Formula, Case, Functional, Remark, Highest overall climb for the wall to pass the defect (easier direction) [eV], Highest overall climb for the wall to pass the defect (harder direction) [eV]
Sc-for-Al and O-for-N co-substitution pair at the (21-30) 180° domain wall of wurtzite-structure AlN, "an IDB* with a kink every 2½ cells, whose step moves those kinks, charge +1, defect at (0.333, 0.667, 0) and (-0.333, 0.333, 0) of the non-polar parent's cell, one defect per 82 Å² of wall", LDA on r²SCAN+rVV10 geometries, "not checked against measurements; uncorrected for its images' field, which can attract the wall", 1.227, 1.227